Simulation summary

TiHf₂Se₄Te₂ (Cm, No. 8), ultrathin sheet, number of layers: 1 | PET-OMat-S (machine-learned potential) (remark: doubtful: it includes the strain energy of another functional's geometry) | formation energy -1.1 eV per atom
ordered Zr₁.₅Ti₁.₅TaN (Fmmm, No. 69) | TM (remark: doubtful: it includes the strain energy of another functional's geometry) | energy relative to the composition-weighted average of Ti₃TaN and Zr₃TaN in their Pm-3m forms 22.21 meV per atom
CuNi (P6₃/mmc, No. 194), (10-10) facet, 8.6-Å-thick slab | DFT-PBEsol | calculated band gap 0.0 eV
Ga₂PdPtZr₂ (P-6m2, No. 187), (11-20) facet, 11.2-Å-thick slab | DFT-r2SCAN | calculated band gap 0.0 eV
MoVTaC₂ (R3m, No. 160), (11-20) facet, 6.0-Å-thick slab | DFT-r2SCAN | surface energy σ 3.2 J m⁻²
MnCaSb₂ (P4/nmm, No. 129), (101) facet, 7.9-Å-thick slab | DFT-r2SCAN (remark: not the ground state; doubtful: it includes the strain energy of another functional's geometry) | surface energy σ 0.7 J m⁻²
Nb₂NiS₄Se₂ (C2/m, No. 12) | r²SCAN+D3(BJ) | average layer-to-layer distance 5.940 Å
double perovskite TbNaCs₂Cl₆, Br incorporated on the Cl sublattice (BrCl), sublattice concentration 1/18 | DFT-PBEsol | total magnetization of the cell 18 μ_B | max. atomic spin moment ms 5.862 μ_B
PtTa₂ (I4/mcm, No. 140) | DFT-PBEsol | elastic constant C33 518.4 GPa | elastic constant C44 114.5 GPa | Hill-averaged Poisson ratio 0.309 | isotropic aggregate VP 4.761 km/s | S-wave velocity of the polycrystalline material 2.502 km/s | Debye temperature from elastic constants 322.2 K
Co₂FeScC (P4/mmm, No. 123), neutral Co vacancy defect (VCo), periodic cell with 30 atoms | DFT-HSE06 | mean density of states in a window of roughly ±0.4 eV centred on EF 0.199 states/eV per atom | spin polarization near EF -20.38 % | total magnetization of the cell 30.19 μ_B | max. atomic spin moment ms 2.934 μ_B
Cd2HgMgTe4 (P1) | DFT-HSE06 | calculated band gap 1.3 eV
HfZrTaSe6 (P3m1), Bi substituting for Ta, 1 in 4 | MACE-MPA-0 (machine-learned potential) (remark: doubtful: it includes the strain energy of another functional's geometry) | substitution energy E_sub 1.6 eV
HfCu2Al (P63/mmc) | rev-vdW-DF2 (remark: doubtful: it includes the strain energy of another functional's geometry) | formation energy -0.4 eV per atom
Ga₂ZnSc₃ (P4/mmm, No. 123), Hg incorporated on the Ga sublattice (HgGa), sublattice concentration 1/8 | r²SCAN+SOC | mean density of states in a window of roughly ±0.4 eV centred on EF 0.560 states/eV per atom
Al₅PtNiCo₂Ru (Amm2, No. 38) | DFT-PBEsol | formation energy -0.7 eV per atom
ZnCuScMg (F-43m, No. 216), neutral Zn-on-Sc antisite (ZnSc), periodic cell with 32 atoms | DFT-PBEsol | mean density of states in a window of roughly ±0.4 eV centred on EF 0.532 states/eV per atom